According to HSE, tetragonal CdFr2H4 in I4/mmm, #139 (+3.6% [001]/[110] shear strain) (remark: doubtful: two programs disagree under PBEsol) has a minimum optical phonon frequency ω_min at the Γ point (imaginary modes negative) of -186.6 cm-1.
At the HSE level, rhombohedral Hg3CdBeS5 in R3m, #160 shows a computed min. direct gap of 1.106 eV.